Computed values

* ScNbIr2Bi2 (I-42d, no. 122): r²SCAN+rVV10 hole effective mass in the heaviest direction 1.96 m_0, splitting between the top two valence bands at the VBM 0.00 eV, closest approach in energy of the next band to the lowest conduction band in the vicinity of the CBM 0.00 eV, smallest energy separation to the next band among states near the valence band maximum 0.00 eV, mean effective mass m* of the heavier charge carrier 1.14 m_0
* lanthanum oxytelluride (I4/mmm, no. 139): r2SCAN meta-GGA hole effective mass in the heaviest direction 2.42 m_0, m*_DOS,h 3.34 m_0, splitting between the top two valence bands at the VBM 1.12 eV, smallest energy separation to the next band among states near the valence band maximum 0.00 eV